Computed values

crystal & system & functional & remark & initial-state Al 2p binding energy shift due to the defect, for a single atom 1.7 Å from the defect centre [eV] & initial-state Al 2p binding energy shift due to the defect, for a single atom 1.9 Å from the defect centre [eV] & defect-induced initial-state O 1s binding-energy shift for one atom 2.5 Å from the defect center (lower-valued of 2 site types at that distance) [eV] & defect-induced chemical shift of the oxygen 1s binding energy (initial state, one atom, higher-valued of 2 environments at 2.5 Å from the defect centre) [eV] & initial-state O 1s binding energy shift due to the defect, for a single atom 2.6 Å from the defect centre [eV] & mean initial-state Al 2p core-level shift (CLS) in binding energy due to the defect for 2 atoms at 2.6 Å from its centre [eV] \\
\hline
amorphous Al2O3 on an amorphous SiO2 substrate & O vacancy with added H (charge +1; 1.1 Å into the amorphous Al2O3 from the interface; nearest its centre are H at 0.0 Å, Al at 1.7 Å and Al at 1.9 Å) in a stack & PBEsol on HSE06 geometries & atoms' shifts narrowly missed their lab check; one small model of the interface & 0.75 & 1.08 & 0.65 & 0.74 & 1.03 & 0.56 \\